Simulation summary

* gaseous Ti2(OiPr)6Cl2 in the saturated vapor over solid Ti2(OiPr)6Cl2, molecular crystal, space group P43212, 4 formula units per primitive cell: rev-vdW-DF2 (remark: this method missed its lab check on differences between like compounds; melting and decomposition are ignored; this method overstates metal-organics' vapor pressures, on average over tenfold; a very soft mode may overstate the entropy and pressure; this functional's sublimation energies depend on the pseudopotentials) vapour-phase mole fraction at the temperature where the vapour pressure reaches 1 Torr 1.6e-06
* gaseous Ga2(C3H7S)6 in the saturated vapor over solid Ga2(C3H7S)6 (C3H7S has SMILES CC(C)[S-]), molecular crystal, space group P-1, 1 formula unit per primitive cell, hypothetical packing copied from the Al analogue, an ordered model of a disordered crystal: r2SCAN+rVV10//rev-vdW-DF2 (remark: the same calculation in rev-vdW-DF2 missed its lab check on differences between like compounds; melting and decomposition are ignored) vapour-phase mole fraction at the temperature where the vapour pressure reaches 1 Torr 0.29
* gaseous GaC8ClH19N in the saturated vapor over solid Ga2(NEt2)2(tBu)2Cl2, molecular crystal, space group P-1, 1 formula unit per primitive cell: r2SCAN-D4//rev-vdW-DF2 (remark: the same calculation in rev-vdW-DF2 missed its lab check on differences between like compounds; melting and decomposition are ignored; this method overstates metal-organics' vapor pressures, on average over tenfold; a very soft mode may overstate the entropy and pressure) vapour-phase mole fraction at the temperature where the vapour pressure reaches 1 Torr 9.7e-05
* gaseous InC8H18NO in the saturated vapor over solid In2(C6H12NO)2(Me)4 (C6H12NO has SMILES CC([O-])=NC(C)(C)C), molecular crystal, space group P-1, hypothetical packing copied from the Al analogue: PBE0-D4//rev-vdW-DF2 (remark: the same calculation in rev-vdW-DF2 missed its lab check on differences between like compounds; melting and decomposition are ignored; this method overstates metal-organics' vapor pressures, on average over tenfold) vapour-phase mole fraction at the temperature where the vapour pressure reaches 1 Torr 0.37
* gaseous Y2(OtBu)2(C5H5)4 in the saturated vapor over solid Y2(OtBu)2(C5H5)4, molecular crystal, space group P21/c, 2 formula units per primitive cell, hypothetical packing copied from the Er analogue: rev-vdW-DF2 (remark: this method missed its lab check on differences between like compounds; melting and decomposition are ignored; this method overstates metal-organics' vapor pressures, on average over tenfold; a very soft mode may overstate the entropy and pressure; this functional's sublimation energies depend on the pseudopotentials) vapour-phase mole fraction at the temperature where the vapour pressure reaches 1 Torr 0.017
* gaseous Al2(C17H32N3)2(OMe)2(Me)2 in the saturated vapor over solid Al2(C17H32N3)2(OMe)2(Me)2 (C17H32N3 has SMILES CCN(CC)C(=NC1CCCCC1)[N-]C1CCCCC1), molecular crystal, space group C2/c, 2 formula units per primitive cell: r2SCAN+rVV10//rev-vdW-DF2 (remark: the same calculation in rev-vdW-DF2 missed its lab check on differences between like compounds; melting and decomposition are ignored) vapour-phase mole fraction at the temperature where the vapour pressure reaches 1 Torr 0.011
* gaseous Cd2(C12H28NP2Se2)2(Me)2 in the saturated vapor over solid Cd2(C12H28NP2Se2)2(Me)2 (C12H28NP2Se2 has SMILES CC(C)P(=[Se])(N=P([Se-])(C(C)C)C(C)C)C(C)C), molecular crystal, space group P-1, 1 formula unit per primitive cell: rev-vdW-DF2 (remark: this method missed its lab check on differences between like compounds; melting and decomposition are ignored; this method overstates metal-organics' vapor pressures, on average over tenfold; this functional's sublimation energies depend on the pseudopotentials) vapour-phase mole fraction at the temperature where the vapour pressure reaches 1 Torr 2e-08
* gaseous Zn4(C5H9O2)4(Et)4 in the saturated vapor over solid Zn4(C5H9O2)4(Et)4 (C5H9O2 has SMILES [O-]CC1CCCO1), molecular crystal, space group I41/a, 2 formula units per primitive cell: rev-vdW-DF2 (remark: this method missed its lab check on differences between like compounds; melting and decomposition are ignored; this method overstates metal-organics' vapor pressures, on average over tenfold; this functional's sublimation energies depend on the pseudopotentials) vapour-phase mole fraction at the temperature where the vapour pressure reaches 1 Torr 0.0023
* gaseous Ga2(C5H9O2)2(C4H9)4 in the saturated vapor over solid Ga2(C5H9O2)2(C4H9)4 (C5H9O2 has SMILES [O-]CC1CCCO1, C4H9 has SMILES [CH2-]C(C)C), molecular crystal, space group P-1, 1 formula unit per primitive cell, hypothetical packing copied from the Al analogue: rev-vdW-DF2 (remark: this method missed its lab check on differences between like compounds; melting and decomposition are ignored; this method overstates metal-organics' vapor pressures, on average over tenfold; this functional's sublimation energies depend on the pseudopotentials) vapour-phase mole fraction at the temperature where the vapour pressure reaches 1 Torr 0.93
* gaseous GaC6H13O3 in the saturated vapor over solid Ga2(C4H7O3)2(Me)4 (C4H7O3 has SMILES COC(=O)C(C)[O-]), molecular crystal, space group P21, 2 formula units per primitive cell: PBE0-D4//rev-vdW-DF2 (remark: the same calculation in rev-vdW-DF2 missed its lab check on differences between like compounds; melting and decomposition are ignored; this method overstates metal-organics' vapor pressures, on average over tenfold) vapour-phase mole fraction at the temperature where the vapour pressure reaches 1 Torr 0.0052